DFT results

crystal  system  method  remark  binding energy (positive if bound) relative to interstitial H 6.5 Å into the Si (Fermi level at the VBM of Si) [eV]  binding energy (positive if bound) relative to interstitial H 6.5 Å into the Si (Fermi level at mid-gap of Si) [eV]  binding energy (positive if bound) relative to interstitial H 6.5 Å into the Si (Fermi level at the CBM of Si) [eV]
Si dangling bond (backed by two Si and one O) with added H near the interface of Al-doped HfO2/SiO2 on Si(001)  0.6 Å into the Si from interface 1, the upper (001) face of Si against SiO2  hybrid DFT (HSE06)  one site in one model; a lower structure may be missing; this method missed its lab check  1.91  2.77  2.64